Within MS-PBEl, IrCoNi2Si8 (R-3m) (pressurized to 6 GPa) is found to have a DOS near EF (about ±0.4 eV) of 0.184 states/eV per atom.
YAl3O6 (R-3) was studied in HSE12s, where its volume equals 10.3 A^3/atom.